Computed values

1. Co2La2Mg(101) [P4/mbm, tetragonal], 8.7 Å film: PBEsol WF 2.52 eV
2. ordered Ta0.25Nb0.75Ru [P4/mmm, tetragonal]: HSE12s DOS within ~0.2 eV of E_F 0.730 states/eV per atom
3. Au3NbZr4 [P4/mmm, tetragonal], Au-site Pd (8-fold site), 1 in 12: r²SCAN-L DOS within ~0.4 eV of E_F 1.127 states/eV per atom
4. NaSeAsS [Cc], neutral S-on-Se antisite, 32-atom cell, from the pure elements: LDA (remark: doubtful: it includes the strain energy of another functional's geometry) formation energy E_f -0.33 eV
5. ordered Hf0.5Ti1.5C [P6_3/mmc, hexagonal]: r2SCAN lattice constant a 3.073 angstrom, unit-cell parameter c 20.02 angstrom
6. ReMo3S6Te2 [Pmm2, orthorhombic], neutral Te interstitial, 24-atom cell, from the pure elements: LDA (remark: doubtful: it includes the strain energy of another functional's geometry) formation energy E_f 2.72 eV
7. TiZrMgO5 [Cmc2_1, orthorhombic], Ti-site Nb, 1 in 6: WC (remark: doubtful: the moment doesn't fit the electron count, so bands are partly filled on this k-mesh) cell spin magnetic moment 0.723 Bohr magnetons, maximum site-projected spin moment 0.233 Bohr magnetons
8. ZnLiNaTe2(11-20) [P3m1, trigonal], 11.0 Å film: r²SCAN+SOC CBM depth below vacuum 3.01 eV